Computed values

| Compound | System | Method | Remark | Result |
|---|---|---|---|---|
| reaction Ir(cod)(Cp)* → Ir(cyclo[CCH2CH2CHCHCH2CH2CH])(Cp)* + H* on Ir(111) precovered with 1.2 (Cp) per nm² | 1.61 nm² cell, cod: 1,5-cyclooctadiene | rev-vdW-DF2 | this method missed its lab check on clean surfaces' barriers | activation barrier relative to the adsorbed reactant 0.69 eV |
| the reaction SiH3Cl* → SiH2Cl* + H* on Si-terminated Mo3Si(110) precovered with 8.9 Si per nm² | 1.35 nm² cell | r2SCAN+rVV10//rev-vdW-DF2 | the same calculation in rev-vdW-DF2 missed its lab check on clean surfaces' barriers | activation barrier relative to the adsorbed reactant 0.39 eV; activation barrier for the back reaction starting from separately adsorbed products 1.48 eV; transition-state level on the energy profile, with the gas-phase reactant as zero 0.00 eV |
| reaction N2H4* → 2 NH2* on Ru(0001) precovered with 1.3 dmbd per nm² | 1.59 nm² cell, dmbd: 2,3-dimethylbutadiene | rev-vdW-DF2 | this method missed its lab check on clean surfaces' barriers | activation barrier relative to the adsorbed reactant 0.37 eV; activation barrier for the back reaction starting from separately adsorbed products 2.01 eV |
| CH3CHCHC(ads) → CH3CCHC(ads) + H(ads) on CoSi2(110) with mixed Co/Si termination | - | optB88-vdW//rev-vdW-DF2 | the same calculation in rev-vdW-DF2 missed its lab check | activation barrier relative to the adsorbed reactant 0.49 eV |
| reaction Cu(CH3N(CH3)CH2C(CH3)O)(dmap)* → Cu(dmap)* + CH3N(CH3)CH2C(CH3)O* on Al/Cu-terminated θ-CuAl2(101) | dmap: 1-dimethylamino-2-propoxide | rev-vdW-DF2 | this method missed its lab check; a bond is so stretched that an adsorbate may be little more than its pieces | activation barrier relative to the adsorbed reactant 0.32 eV |
| the reaction MoCl4* → MoCl3* + Cl* on Mo(321) precovered with 10.8 O per nm² | 1.11 nm² cell | optB88-vdW//rev-vdW-DF2 | the same calculation in rev-vdW-DF2 missed its lab check on clean surfaces' barriers; the layer rearranges into a higher form than its reference, and a lower one may exist; it may split as it lands | activation barrier relative to the adsorbed reactant 0.38 eV |
| CH2C(O)O* dissociation to CHC(O)O* + H* at the (100) surface of rhodium | - | RPBE//rev-vdW-DF2 | - | activation barrier relative to the adsorbed reactant 0.65 eV |
| reaction Ti(CH3CH(CH3)O)2* → Ti(CH3CH(CH2)O)(CH3CH(CH3)O)* + H* on Si/Ti-terminated Ti5Si3(0001) | - | optB88-vdW//rev-vdW-DF2 | the same calculation in rev-vdW-DF2 missed its lab check; the program warned about an electronic state | activation barrier relative to the adsorbed reactant 0.60 eV |
| reaction H2* → 2 H* on Si-terminated C54-TiSi2(111) precovered with 17.6 H per nm² | supercell area of 1.36 nm² | optB88-vdW//rev-vdW-DF2 | the same calculation in rev-vdW-DF2 missed its lab check on clean surfaces' barriers; the surface itself rearranges; the layer has a lower arrangement that the search missed; the barrier may be too high, as the path starts above the reactants' lowest state; the layer rearranges into a higher form than its reference, and a lower one may exist; the search may have missed a lower arrangement of the layer; may include a further rebuilding of the surface; DFT didn't follow the whole path | activation barrier relative to the adsorbed reactant 0.61 eV; activation barrier for the back reaction starting from separately adsorbed products 0.96 eV |
| the reaction Ti(CH3)Cl3* → Ti(CH2)Cl3* + H* on Al-terminated γ-TiAl(110) precovered with 6.6 C2H5 per nm² | 1.37 nm² cell | rev-vdW-DF2 | this method missed its lab check on clean surfaces' barriers; the surface itself rearranges; an adsorbed state may be short-lived; the layer rearranges into a higher form than its reference, and a lower one may exist; may include a further rebuilding of the surface | activation barrier relative to the adsorbed reactant 2.75 eV |
| reaction cyclo[CH2CH2CHCHCH2CHCHCH]* → cyclo[CH2CH2CHCHCHCHCHCH]* + H* on Al/Cu-terminated η2-CuAl(001) (axes b < c < a) | - | optB88-vdW//rev-vdW-DF2 | the same calculation in rev-vdW-DF2 missed its lab check | activation barrier relative to the adsorbed reactant 0.97 eV |
| reaction SiH3Cl* → SiH3* + Cl* on Si-terminated PtSi(011) (axes b < a < c) precovered with 3.8 CH3 per nm² | supercell area of 1.58 nm² | rev-vdW-DF2 | this method missed its lab check on clean surfaces' barriers | activation barrier relative to the adsorbed reactant 0.51 eV; activation barrier for the back reaction starting from separately adsorbed products 1.90 eV; transition-state level on the energy profile, with the gas-phase reactant as zero 0.16 eV; coverage-induced shift of the transition-state energy from its clean-surface value, both relative to the gas phase 0.04 eV |